Calculated properties

HSE06 hybrid DFT predicts that Mg3ZnTe4 [Pmn21] has an energy of formation of -0.93 eV/atom.
r2SCAN meta-GGA gives B7C3LaN4 [P63/m] an energy of formation of -0.85 eV/atom.
DFT (PBEsol) predicts that YPS (Y2Si2O7) [C2] has an energy of formation of -3.23 eV/atom.
r²SCAN+rVV10 gives KCdBrCl2 [Pnma] (no spin) an energy of formation of -1.66 eV/atom.
r2SCAN meta-GGA predicts that C3In2N6 [P6322] has an energy of formation of -0.04 eV/atom.
r²SCAN+rVV10 gives rubidium tribromide (RbBr3) [Pnma] an energy of formation of -1.06 eV/atom. As measured, it has a formation enthalpy of -100 kcal/mol (298 K).
HSE06+D3 predicts that rubidium tetrathiotungstate (Rb2WS4) [P21/m] has an energy of formation of -1.04 eV/atom.
r2SCAN meta-GGA gives KU2Pt4 [Immm] an energy of formation of -0.63 eV/atom.
HSEsol predicts that BaPbTe2 [R-3m] has an energy of formation of -1.21 eV/atom.
r2SCAN meta-GGA gives Al17C18TiZr36 [P-6m2] an energy of formation of -0.72 eV/atom.
r2SCAN meta-GGA gives B2Be3N2O3 [R3m] an energy of formation of -2.23 eV/atom.
r²SCAN+rVV10 predicts that Bi2K [P21/m] has an energy of formation of -0.28 eV/atom.
r²SCAN+rVV10 predicts that F3Li7O2 [I4/mmm] has an energy of formation of -2.39 eV/atom.
r²SCAN+rVV10 predicts that Li2O6PbTe [R3] has an energy of formation of -1.49 eV/atom.
r2SCAN meta-GGA predicts that GeSi7 [P-43m] has an energy of formation of 0.00 eV/atom.
r²SCAN+rVV10 gives In2Se3 [Cm] an energy of formation of -0.64 eV/atom. Measurements on In2Se3 (phase not stated) find a formation enthalpy of -345.6 kJ/mol, or -0.7164 eV/atom (298 K).